Relaxed structures from a DFT study of Mg on Ga's site next to S on As's site in GaAs (F-43m)

They can include metastable forms, forms that only their symmetry keeps from distorting, and reference structures, such as a clean host or a free molecule. Many lattices were held, and may come from another functional. Learned potentials proposed many of the starting structures, and made any amorphous part.

A supercell with the defect (31 As, 31 Ga, 1 Mg and 1 S atoms), relaxed in r2SCAN:
64
Lattice="0 0 -11.3358 11.3362 0 0 0 -11.3362 0" pbc="T T T"
Ga 0.002 -5.711 -11.318
Ga 2.875 -2.837 -11.318
As 1.414 -9.928 -9.91
As 7.082 -9.917 -9.922
As 4.247 -7.081 -9.933
As 9.902 -7.09 -9.905
As 1.423 -4.259 -9.928
As 7.095 -4.248 -9.909
As 4.254 -1.401 -9.905
As 9.92 -1.417 -9.92
Ga 8.498 -11.332 -8.506
Ga -0.001 -8.493 -8.495
Ga 5.662 -8.496 -8.516
Ga 2.835 -5.669 -8.509
Ga 8.503 -5.669 -8.502
Ga 0.005 -2.84 -8.523
Ga 5.659 -2.833 -8.495
Ga 2.835 0 -8.503
As 4.255 -9.933 -7.102
As 9.919 -9.918 -7.084
As 1.441 -7.085 -7.064
As 7.099 -7.089 -7.102
As 4.25 -4.275 -7.064
As 9.913 -4.231 -7.091
As 1.396 -1.41 -7.093
As 7.084 -1.418 -7.084
Ga 0.005 -11.315 -5.662
Ga 2.876 -8.52 -5.665
Ga 8.509 -8.494 -5.669
Ga 5.685 -5.711 -5.666
Ga 11.299 -5.675 -5.705
Ga 2.84 -2.795 -5.707
Ga 8.482 -2.84 -5.663
Ga 5.66 -0.007 -5.669
As 7.095 -9.929 -4.254
As 4.268 -7.102 -4.293
S 1.319 -4.153 -4.349
As 9.912 -1.411 -4.272
As 1.423 -9.911 -4.244
As 9.94 -7.085 -4.227
As 7.076 -4.259 -4.245
As 4.25 -1.438 -4.227
Ga 5.66 -8.493 -2.864
Mg 2.757 -5.591 -2.911
Ga 2.836 -11.327 -2.832
Ga 0.002 -8.52 -2.792
Ga 8.494 -5.669 -2.832
Ga 5.685 -2.837 -2.793
Ga 11.299 -2.795 -2.827
Ga 8.503 -0.001 -2.833
As 4.248 -9.904 -1.421
As 9.903 -9.933 -1.414
As 1.375 -7.102 -1.401
As 7.071 -7.081 -1.421
As 9.941 -4.275 -1.418
As 4.268 -4.21 -1.4
As 1.441 -1.438 -1.417
As 7.099 -1.401 -1.414
Ga 5.662 -11.323 -0.007
Ga 2.804 -8.493 -0.008
Ga 8.488 -8.496 -0.007
Ga 5.66 -5.637 -0.008
Ga 8.509 -2.833 -0.009
Ga -0.001 -0.006 -0.008

A supercell with the defect (31 As, 31 Ga, 1 Mg and 1 S atoms), relaxed in HSE06:
64
Lattice="0 0 -11.3358 11.3362 0 0 0 -11.3362 0" pbc="T T T"
Ga 0.002 -5.709 -11.321
Ga 2.875 -2.837 -11.321
As 1.416 -9.929 -9.909
As 7.083 -9.917 -9.921
As 4.248 -7.082 -9.931
As 9.904 -7.088 -9.905
As 1.422 -4.257 -9.93
As 7.095 -4.251 -9.909
As 4.254 -1.403 -9.905
As 9.919 -1.417 -9.922
Ga 8.499 -11.333 -8.505
Ga 0 -8.495 -8.496
Ga 5.663 -8.498 -8.513
Ga 2.834 -5.668 -8.51
Ga 8.504 -5.67 -8.5
Ga 0.005 -2.839 -8.524
Ga 5.661 -2.834 -8.496
Ga 2.836 -0.002 -8.5
As 4.254 -9.933 -7.1
As 9.919 -9.917 -7.085
As 1.44 -7.083 -7.065
As 7.099 -7.088 -7.1
As 4.248 -4.273 -7.065
As 9.912 -4.229 -7.092
As 1.395 -1.41 -7.092
As 7.082 -1.417 -7.085
Ga 0.005 -11.315 -5.663
Ga 2.876 -8.518 -5.665
Ga 8.508 -8.495 -5.668
Ga 5.683 -5.709 -5.666
Ga 11.299 -5.673 -5.706
Ga 2.839 -2.795 -5.705
Ga 8.48 -2.839 -5.663
Ga 5.661 -0.005 -5.668
S 1.318 -4.152 -4.35
As 7.095 -9.929 -4.252
As 4.268 -7.102 -4.29
As 9.912 -1.41 -4.273
As 1.422 -9.909 -4.246
As 9.939 -7.083 -4.229
As 7.074 -4.257 -4.246
As 4.249 -1.436 -4.228
Ga 5.661 -8.495 -2.862
Mg 2.756 -5.591 -2.912
Ga 2.835 -11.327 -2.833
Ga 0.002 -8.518 -2.793
Ga 8.494 -5.669 -2.834
Ga 5.683 -2.837 -2.793
Ga 11.299 -2.795 -2.829
Ga 8.504 -0.002 -2.832
As 4.248 -9.907 -1.42
As 9.904 -9.933 -1.414
As 1.378 -7.102 -1.4
As 7.073 -7.082 -1.42
As 9.939 -4.273 -1.42
As 4.268 -4.213 -1.4
As 1.44 -1.437 -1.419
As 7.098 -1.403 -1.414
Ga 5.663 -11.326 -0.005
Ga 2.806 -8.495 -0.007
Ga 8.491 -8.498 -0.005
Ga 5.661 -5.641 -0.007
Ga 8.508 -2.834 -0.007
Ga 0 -0.006 -0.007

A supercell with the defect (31 As, 31 Ga, 1 Mg and 1 S atoms), relaxed in PBEsol:
64
Lattice="0 0 -11.3358 11.3362 0 0 0 -11.3362 0" pbc="T T T"
Ga 0.003 -5.712 -11.317
Ga 2.877 -2.837 -11.317
As 1.416 -9.929 -9.909
As 7.083 -9.917 -9.921
As 4.248 -7.081 -9.932
As 9.902 -7.089 -9.904
As 1.424 -4.259 -9.929
As 7.095 -4.249 -9.909
As 4.254 -1.401 -9.905
As 9.918 -1.416 -9.922
Ga 8.499 -11.333 -8.505
Ga 0.001 -8.493 -8.495
Ga 5.663 -8.497 -8.514
Ga 2.836 -5.67 -8.507
Ga 8.504 -5.67 -8.5
Ga 0.005 -2.839 -8.526
Ga 5.659 -2.835 -8.495
Ga 2.836 -0.002 -8.5
As 4.255 -9.934 -7.102
As 9.919 -9.916 -7.086
As 1.442 -7.085 -7.062
As 7.1 -7.089 -7.102
As 4.251 -4.276 -7.062
As 9.909 -4.226 -7.095
As 1.392 -1.407 -7.095
As 7.082 -1.417 -7.086
Ga 0.005 -11.313 -5.663
Ga 2.878 -8.521 -5.665
Ga 8.51 -8.493 -5.667
Ga 5.687 -5.712 -5.665
Ga 11.297 -5.67 -5.707
Ga 2.835 -2.795 -5.707
Ga 8.478 -2.839 -5.663
Ga 5.659 -0.007 -5.667
S 1.308 -4.142 -4.36
As 7.095 -9.929 -4.253
As 4.268 -7.102 -4.291
As 9.909 -1.407 -4.276
As 1.425 -9.909 -4.243
As 9.942 -7.085 -4.226
As 7.075 -4.259 -4.244
As 4.25 -1.44 -4.226
Ga 5.663 -8.496 -2.862
Mg 2.746 -5.58 -2.922
Ga 2.837 -11.33 -2.831
Ga 0.003 -8.521 -2.79
Ga 8.497 -5.67 -2.832
Ga 5.686 -2.837 -2.791
Ga 11.297 -2.795 -2.833
Ga 8.504 -0.002 -2.832
As 4.248 -9.905 -1.42
As 9.902 -9.934 -1.413
As 1.377 -7.102 -1.4
As 7.072 -7.082 -1.42
As 9.942 -4.276 -1.418
As 4.268 -4.212 -1.4
As 1.442 -1.44 -1.418
As 7.099 -1.401 -1.414
Ga 5.663 -11.325 -0.005
Ga 2.807 -8.496 -0.005
Ga 8.491 -8.497 -0.005
Ga 5.663 -5.639 -0.006
Ga 8.51 -2.835 -0.009
Ga 0.001 -0.007 -0.009

A supercell with the defect (31 As, 31 Ga, 1 Mg and 1 S atoms), relaxed in RPBE:
64
Lattice="0 0 -11.3358 11.3362 0 0 0 -11.3362 0" pbc="T T T"
Ga 0.007 -5.714 -11.319
Ga 2.88 -2.842 -11.319
As 1.416 -9.927 -9.912
As 7.083 -9.918 -9.921
As 4.248 -7.082 -9.933
As 9.904 -7.091 -9.904
As 1.425 -4.259 -9.929
As 7.093 -4.25 -9.912
As 4.256 -1.403 -9.904
As 9.919 -1.417 -9.922
Ga 8.499 -11.333 -8.505
Ga 0.002 -8.493 -8.494
Ga 5.662 -8.497 -8.514
Ga 2.836 -5.67 -8.507
Ga 8.503 -5.669 -8.501
Ga 0.006 -2.84 -8.526
Ga 5.659 -2.836 -8.493
Ga 2.835 -0.001 -8.501
As 4.256 -9.933 -7.1
As 9.919 -9.916 -7.085
As 1.444 -7.087 -7.061
As 7.099 -7.091 -7.1
As 4.253 -4.278 -7.06
As 9.91 -4.227 -7.094
As 1.392 -1.408 -7.094
As 7.082 -1.417 -7.085
Ga 0.006 -11.312 -5.662
Ga 2.88 -8.519 -5.66
Ga 8.511 -8.493 -5.665
Ga 5.685 -5.714 -5.66
Ga 11.297 -5.674 -5.707
Ga 2.839 -2.795 -5.707
Ga 8.478 -2.84 -5.662
Ga 5.659 -0.008 -5.666
S 1.312 -4.147 -4.356
As 7.093 -9.927 -4.252
As 4.255 -7.089 -4.277
As 9.91 -1.408 -4.275
As 1.425 -9.91 -4.243
As 9.944 -7.086 -4.224
As 7.076 -4.259 -4.243
As 4.252 -1.441 -4.225
Ga 5.657 -8.491 -2.863
Mg 2.735 -5.57 -2.933
Ga 2.836 -11.33 -2.831
Ga 0.008 -8.519 -2.788
Ga 8.497 -5.67 -2.831
Ga 5.684 -2.841 -2.789
Ga 11.298 -2.795 -2.829
Ga 8.503 -0.001 -2.833
As 4.248 -9.905 -1.419
As 9.904 -9.933 -1.412
As 1.39 -7.089 -1.413
As 7.071 -7.082 -1.42
As 9.944 -4.278 -1.416
As 4.254 -4.225 -1.414
As 1.444 -1.442 -1.416
As 7.099 -1.403 -1.412
Ga 5.663 -11.325 -0.005
Ga 2.805 -8.49 -0.011
Ga 8.49 -8.497 -0.005
Ga 5.657 -5.638 -0.012
Ga 8.511 -2.836 -0.009
Ga 0.002 -0.008 -0.009
